Simulation summary

1. B20 manganese monosilicide: PBEsol net magnetic moment μ 0.46 μ_B/atom [lab value: saturation moment per atom 0.2 μB (B20, spontaneous moment per Mn; helimagnetic in zero field)]
2. CoIrRu (#156), at 3 GPa: PBEsol a-axis lattice constant 2.634 Å, c-axis length 6.304 Å, D_calc 15.44 g/cm3, mean nearest-neighbour distance 2.545 Å, minimum first-shell distance around Co 2.527 Å, largest Co–ligand distance in the first coordination shell 2.634 Å
3. Al3InN4 (#156): PBEsol electron effective mass m* 0.26 m0
4. SbB5N6 (#155), at the lattice parameters of AlB5N6: LDA (remark: doubtful) density of states within about 0.4 eV of the Fermi energy 0.381 states/eV per atom
5. NiGe (P63/mmc): LDA E_f -0.28 eV per atom
6. TiMg2SiO6 (#8), at the lattice parameters of Mg2SiGeO6: HSE03 computed direct band gap 5.240 eV
7. simple cubic antimony: LDA+SOC (remark: doubtful) density of states within about 0.2 eV of the Fermi energy 0.485 states/eV per atom, average Fermi velocity 15.61 10⁵ m/s
8. AlPO4 (P63mc): PBE computed E_gap 5.33 eV [lab value: AlPO4 (phase not stated): optical gap 8.1 eV]
9. MoSn3Se4Te4 (#156): rev-vdW-DF2 density of states within about 0.4 eV of the Fermi energy 0.497 states/eV per atom
10. HfZrO4 (P4/mmm), at 8 GPa: mBJ (remark: doubtful) harmonic mean of the directional hole effective masses 0.770 m0
11. PtRuW6 (#123): PBEsol a-axis lattice constant 3.940 Å, c-axis length 7.886 Å, D_calc 18.98 g/cm3, mean nearest-neighbour distance 2.780 Å
12. InGa (Pm-3m): SevenNet-0 (machine-learned potential) average volume per atom 23.7 A^3/atom
13. Hf2SnO6 (#5): PBEsol polycrystalline shear modulus in the Voigt-Reuss-Hill approximation 7.97 GPa, E_Hill 14.34 GPa, ν (Hill average) -0.101, longitudinal wave speed cL in a polycrystal 1.792 km/s, polycrystalline transverse sound velocity 1.324 km/s
14. RbCsCl2 (#166): PBE polycrystalline shear modulus in the Voigt-Reuss-Hill approximation 6.81 GPa, E_Hill 17.42 GPa, stiffness matrix element C11 21.58 GPa, stiffness matrix element C12 7.67 GPa, stiffness matrix element C13 10.14 GPa
15. NiCoF4 (#65), ε_biax = +3.6% in the (001) plane, all other strains zero: PBEsol computed E_gap 0.00 eV
16. Sn6S (P-31c), +0.5% biaxial strain in the (0001) plane: rev-vdW-DF2 strain along the (0001) plane normal -0.427 %